DFT results

rev-vdW-DF2 run on AuGaTe2 [I-42d] finished: lowest optical phonon at the zone centre (negative if imaginary) = -32.68 cm⁻¹
DFT-PBEsol run on calcium zinc oxysulfide [No. 186], under uniaxial strain of +0.75% in the [11-20] direction finished: lowest optical phonon at the zone centre (negative if imaginary) = 67.44 cm⁻¹, mean electronic relative permittivity = 4.943, long-wavelength refractive index (mean over directions) = 2.223
DFT (r2SCAN) run on Mg2PtRhCu4 [I4/mmm] finished: lowest optical phonon at the zone centre (negative if imaginary) = 80.53 cm⁻¹
DFT (r2SCAN) run on B3AlAsSb3 [No. 156] finished: lowest optical phonon at the zone centre (negative if imaginary) = 48.14 cm⁻¹
GFN1-xTB (tight binding) run on In4AlP4Sb [No. 44] finished: lowest optical phonon at the zone centre (negative if imaginary) = -30.99 cm⁻¹
HISS run on Cu2Ga2Se3S [No. 5] finished: lowest optical phonon at the zone centre (negative if imaginary) = 70.22 cm⁻¹
SevenNet-l3i5 (machine-learned potential) run on YCuNiB2C [No. 119] finished: lowest optical phonon at the zone centre (negative if imaginary) = 101.6 cm⁻¹
PET-MAD-S 1.6 (machine-learned potential) run on VRh2Ga [P4/mmm] finished: lowest optical phonon at the zone centre (negative if imaginary) = 98.29 cm⁻¹
PET-OMAD-S (machine-learned potential) run on ordered Sn0.2Si0.3Ge0.5 [No. 160], +1.5% shear, axes [0001] and [1-100] finished: lowest optical phonon at the zone centre (negative if imaginary) = 31.16 cm⁻¹
DFT-PBEsol run on Ca3Fe2PbO9 [No. 164] finished: lowest optical phonon at the zone centre (negative if imaginary) = -187.3 cm⁻¹
hybrid DFT (HSE06) run on SrRhCoP2 [No. 119] finished: lowest optical phonon at the zone centre (negative if imaginary) = 108.3 cm⁻¹
SevenNet-0+D3(BJ) (machine-learned potential) run on RbAuF6 [No. 148] finished: lowest optical phonon at the zone centre (negative if imaginary) = 69.01 cm⁻¹
AM05 run on B2 PdAl [No. 221], +3.38% shear, axes [110] and [001] finished: lowest optical phonon at the zone centre (negative if imaginary) = 222.5 cm⁻¹
DFT-PBEsol run on KLiCu2Br4 [No. 23], under uniaxial strain of +0.5% in the [010] direction finished: lowest optical phonon at the zone centre (negative if imaginary) = 28.12 cm⁻¹
DFT-PBEsol run on K2CdSiS4 [I-42m] finished: lowest optical phonon at the zone centre (negative if imaginary) = 75.57 cm⁻¹, mean electronic relative permittivity = 4.622, long-wavelength refractive index (mean over directions) = 2.150, birefringence (extraordinary less ordinary index) = 0.277
r2SCAN+D3(BJ) run on Na2PtI6 [No. 148], under uniaxial strain of +1.5% in the [11-20] direction finished: lowest optical phonon at the zone centre (negative if imaginary) = 33.88 cm⁻¹
DFT-PBEsol run on RbSbO2 [C2/c] finished: lowest optical phonon at the zone centre (negative if imaginary) = 54.12 cm⁻¹, mean lattice thermal conductivity at 300 K = 1.539 W/(m K), mean lattice thermal conductivity at 300 K with a single isotope of each element = 1.542 W/(m K)
DFT (r2SCAN) run on ordered Ta0.5Nb0.5Au4 [No. 65] finished: lowest optical phonon at the zone centre (negative if imaginary) = 46.84 cm⁻¹
DFT (r2SCAN) run on BaSrCdAs2 [No. 36], -1% (001) biaxial strain finished: lowest optical phonon at the zone centre (negative if imaginary) = 61.93 cm⁻¹
DFT (r2SCAN) run on AlB5P5As [Pm], -1% uniaxial strain along [010] finished: lowest optical phonon at the zone centre (negative if imaginary) = 68.07 cm⁻¹
DFT-PBEsol run on PdAu2Zn2 [No. 166], at 4.5 gigapascals finished: lowest optical phonon at the zone centre (negative if imaginary) = 102.7 cm⁻¹
EAM (force field) run on CoPt5 [No. 123] finished: lowest optical phonon at the zone centre (negative if imaginary) = 55.93 cm⁻¹
MACE-MPA-0 (machine-learned potential) run on Zn2InNO2 [No. 36] finished: lowest optical phonon at the zone centre (negative if imaginary) = 81.00 cm⁻¹
LDA+U+SOC run on lead telluride [No. 136], fixed HgTe cell finished: lowest optical phonon at the zone centre (negative if imaginary) = -56.56 cm⁻¹